Computed values

amorphous ternary oxide containing gallium and zinc in a mole ratio of 1 to 2, Zn atom (bonded to 4 O; 2.70 Å from the defect) at interstitial H (charge -1; as a hydroxyl; nearest metals Zn at 2.5 Å, Zn at 2.6 Å, Ga at 2.7 Å, Zn at 2.7 Å and Ga at 2.7 Å) by LAK on r2SCAN geometries (remark: such values missed their lab check; a learned potential made the glass; metals trap two of the electrons, and in HSE06 such forms are almost never as stable as charge +1; includes a lasting rearrangement of the glass) -> C_Q(⁶⁷Zn) 28.8 MHz
amorphous ternary oxide containing gallium and zinc in a mole ratio of 1 to 5, Zn atom (bonded to 4 O at 1.86 to 2.21 Å), defect-free, quenched sample 4 by r2SCAN with semicore states (remark: such values missed their lab check; a learned potential made the glass) -> C_Q(⁶⁷Zn) 51.5 MHz
amorphous ternary oxide containing indium and zinc in a mole ratio of 1 to 2, Zn atom (bonded to 4 O at 1.89 to 2.07 Å), defect-free, quenched sample 6 by r2SCAN with semicore states (remark: such values missed their lab check; a learned potential made the glass) -> C_Q(⁶⁷Zn) 27.1 MHz
amorphous ternary oxide containing gallium and zinc in a mole ratio of 1 to 1, Zn atom (bonded to 4 O; 3.23 Å from the defect) at an O vacancy with one H 4.0 Å away (charge -1; as H on metal; the missing O was bonded to 2 Ga and 2 Zn; the metals nearest to the vacant site are Ga at 1.3 Å, Zn at 1.8 Å, Zn at 2.1 Å, Zn at 3.2 Å and Zn at 3.4 Å) by HSE06 on r2SCAN geometries (remark: such values missed their lab check; a learned potential made the glass; metals trap two of the electrons) -> C_Q(⁶⁷Zn) 20.6 MHz
amorphous In-Zn oxide (In:Zn = 1:5), Zn atom (bonded to 4 O; 3.19 Å from the defect) at an O vacancy (charge 0; the missing O was bonded to 4 Zn; nearest metals Zn at 1.7 Å, Zn at 1.8 Å, Zn at 1.9 Å, Zn at 2.1 Å and Zn at 3.2 Å) by r2SCAN meta-GGA (remark: such values missed their lab check; a learned potential made the glass; it may ionize in a larger cell) -> C_Q(⁶⁷Zn) 11.5 MHz, quadrupole asymmetry parameter η 0.56
amorphous ternary oxide containing gallium and zinc in a mole ratio of 2 to 1, Zn atom (bonded to 4 O; 3.43 Å from the defect) at an O vacancy (charge 0; the missing O was bonded to 3 Ga; nearest metals Ga at 1.3 Å, Ga at 1.8 Å, Ga at 2.9 Å, Zn at 3.4 Å and Ga at 3.5 Å) by LAK on r2SCAN geometries (remark: such values missed their lab check; a learned potential made the glass; includes a lasting rearrangement of the glass) -> C_Q(⁶⁷Zn) 28.3 MHz